At the ωB97M-V/SMD//B3LYP-D4 level, the intermediate minimum along the Si-N bond cleavage of Si(OH)3-NHSi(CH3)3 (a model cluster of SiCN) by HF with H3O⁺ in aqueous solution (3 further explicit waters, etchant at 1 mol/L, its parts already together, associative path; at this point: adduct) shows a WBI of the Si–N bond to the leaving group of 0.44, an IAO-derived charge of the silicon center of 1.90 e, a charge of the departing N atom in the intrinsic atomic orbital basis of -0.92 e and a WBI(Si–F, new bond) of 0.51. According to RPBE//rev-vdW-DF2, the loss of one F atom from adsorbed CF3C(O)O to the Ir(111) surface, leaving CF2C(O)O* and F*, at an oxygen precoverage of 5.8 atoms per nm² (1.03 nm² surface supercell) has a forward barrier Ea,fwd, referenced to the adsorbed reactant of 2.54 eV, an ETS − E(separately adsorbed products) of 1.31 eV and a ΔETS relative to the clean surface (gas-phase reference for both) of 0.87 eV. According to r²SCAN on r²SCAN+rVV10 geometries, an antipolar o-Hf0.5Zr0.5O2 (100) film (Pbca, freestanding, 6 cation layers thick) (indexed with a 10.0 × 5.2 × 5.1 Å unit cell, Hf and Zr alternating plane by plane, on every face 1 × (3 O substituted by 2 N) per 27 Å² cell) (remark: not checked against measurements) has a γ_surf (mean of both faces, relative to the crystal and free NH3 and H2O at 0 K) of 5.04 J m⁻², a relative energy ΔE with the bulk m-phase (P21/c) and isolated NH3 and H2O at 0 K as reference states of 1432.4 meV per cation, a bulk energy difference ΔE, parent phase minus monoclinic (P21/c) phase of 40.9 meV per cation and a magnitude of the vacuum-level offset between the two faces of 1.36 eV. According to binary-encounter-Bethe (BEB) theory on G0W0 levels//ωB97X-D3(BJ), gaseous PtF4 (name: platinum tetrafluoride) (remark: not checked against measurements) has a peak total electron-impact ionisation cross-section of 9.78 Å² and a position of the maximum in the electron ionisation cross-section of 110 eV. According to PBE0-D3(BJ)//ωB97X-D3(BJ), the gas-phase oxidative addition Rh(C2H4)Cp + GeH4 → RhH(C2H4)(GeH3)Cp (remark: the same calculation in ωB97M-V missed its lab check on transition metals' reaction enthalpies) has a heat of reaction ΔH at 298 K of -170.0 kJ/mol. At the rev-vdW-DF2 level, BH2 adsorbed on Ru(0001) with an O precoverage of 11.8 nm⁻² (1.02 nm² surface supercell) shows a shortest B-Ru distance (adsorbate B, surface Ru) of 2.14 angstrom, a shortest H-Ru distance (adsorbate H, surface Ru) of 1.73 angstrom and a largest B-H bond length inside the adsorbate of 1.37 angstrom. At the PBEsol on r²SCAN+rVV10 geometries level, a shorted capacitor of wurtzite Al0.67Sc0.33N (0001) between Mo(110) electrodes (8 cation planes thick, ordered alloy with zigzag chains of the rarer cation, bcc Mo strained to fit the film, single domain, with Y in place of all the outermost cations at its top interface, polarized away from the top interface) (remark: not checked against measurements; carriers spilled into the film in r2SCAN+rVV10, so barriers and fields reflect a pinned band edge, not the interface) shows a top-interface n-type SBH change from its stoichiometric value of -1.27 eV. At the LDA on PBEsol geometries level, randomly placed V atoms on W sites in W [Im-3m] (25.0 per 100 lattice sites) shows an electronic density of states at the Fermi energy, N(EF) of 0.43 states/(eV atom). At the HSE06 ΔSCF on r²SCAN geometries level, Si on Zr's site next to Si on Zr's site in monoclinic ZrO2 [P21/c] (charge 0, atom: Si with 4 O at 1.65 to 1.67 Å, part of the defect) (remark: such values missed their lab check; the frozen core may make Si's shifts 10 to 20% too large) shows a Si 2p core-level binding energy shift relative to substitutional Si on the Zr site in charge state 0 of -0.60 eV. According to optB88-vdW//rev-vdW-DF2, SiHCl2 on the Ni-precovered (7.8 atoms nm⁻²), Ni/Si-terminated NiSi(111) surface (1.16 nm² surface supercell) (remark: the same calculation in rev-vdW-DF2 missed its lab check on clean surfaces; an adsorbed state may be short-lived) has a reaction energy to form it from the gases HCl, SiH4 and H2 of -3.47 eV and a shift in adsorption energy vs. the clean surface (positive if weaker) of -0.71 eV. According to HSE06//r²SCAN+rVV10, the reaction H(surface) + 1/2 Cl2(g) → Cl(surface) + 1/2 H2(g) on 4H-SiC(0001):H (1 ML H on the top Si layer) after substitution of 6.1 H nm⁻² by Cl (surface unit cell of 0.98 nm²) (remark: r2SCAN+rVV10 missed its lab check on metals; on the hexagonally stacked one of this polytype's two terraces) has a mean energy change of the reaction on going from zero to this coverage of -1.57 eV. According to r²SCAN, a Ga atom (with a share of the trapped electrons; neighbours O at 1.89, 1.91 and 1.98 Å; nearest metal Ga at 2.52 Å; 1.63 Å from the defect) at an O vacancy (charge 0; the missing O was bonded to 2 Ga and 1 Zn; nearest metals Ga at 1.5 Å, Ga at 1.6 Å, Zn at 2.7 Å, Ga at 3.0 Å and Ga at 3.5 Å) in amorphous In-Ga-Zn-O (In:Ga:Zn = 1:4:1) (remark: a learned potential made the glass) has a change in atomic-sphere s occupancy Δns (same atom, with the defect minus without) of 0.11.